DFT results

Within DD-PBE0 on HSE06 geometries, a pair made of an iron-on-gallium substitution and a gallium monovacancy in gallium nitride (charge -2, spin 3, about C1 symmetry, nucleus: Ga with 4 N at 1.93 to 1.95 Å, 3.21 Å from the atom with the most spin) is found to have a quadrupole coupling eQVzz/h of ⁶⁹Ga of -4.04 MHz and a net spin on the atom (in its Voronoi cell) of 0.009 electrons.
A pair made of a gallium monovacancy and hydrogen in an interstitial position in monoclinic gallium oxide (charge -1, spin 1/2, on the Ga site with 4 O at a mean 1.84 Å, about Cs symmetry, nucleus: Ga with 4 O at 1.83 to 1.87 Å, 3.24 Å from the atom with the most spin, mean of 2 alike) was studied in DD-PBE0 on HSE06 geometries, where its quadrupole coupling eQVzz/h of ⁶⁹Ga equals 15.2 MHz and its net spin on the atom (in its Voronoi cell) equals -0.001 electrons.